formula & space group & system & functional & result & experiment \\
\hline
BaRhGeSi2 & I4mm, no. 107 & - & DFT-r2SCAN & formation enthalpy -0.57 eV per atom & - \\
osmium tetraphosphide (OsP4) & C222_1, no. 20 & constrained to the FeP4 lattice & DFT-HSE06 & lowest optical-branch frequency at the BZ center (negative for an imaginary mode) 144.6 cm^-1 & - \\
intermetallic CoAlCu & I4mm, no. 107 & - & DFT-PBEsol & lowest optical-branch frequency at the BZ center (negative for an imaginary mode) 210.4 cm^-1 & - \\
iron nickel telluride (FeNi2Te4) & C2/m, no. 12 & - & DFT (LDA) & N(E) within ~0.2 eV of E_F 0.824 states/eV per atom & - \\
intermetallic V3Ru & Pm-3n, no. 223 & - & PET-OMAD-S (machine-learned potential) & polycrystalline shear modulus in the Voigt-Reuss-Hill approximation 89.43 GPa; Hill Young's modulus E_H 236.7 GPa; elastic stiffness constant C11 366.4 GPa; elastic stiffness constant C12 152.1 GPa; elastic stiffness constant C44 79.24 GPa; Hill-averaged Poisson ratio 0.324 & - \\
chalcopyrite silver indium selenide & I-42d, no. 122 & (110) biaxial strain, ε = +1% & DFT-r2SCAN & computed bandgap 0.39 eV & unstrained AgInSe2 (chalcopyrite, I-42d): band gap 1.24 eV \\
InGa4Sb2P3 & Cm, no. 8 & - & HSEsol & m_h* (harmonic average over directions) 0.159 m_e; energy relative to the composition-weighted average of InGa4Sb5 and InGa4P5 in their Imm2 forms 43.27 meV per atom & - \\
CsCl-type iron monosilicide & - & - & DFT-PBEsol & N(E) within ~0.2 eV of E_F 0.353 states/eV per atom; mean Fermi speed 1.659 10⁵ m/s & - \\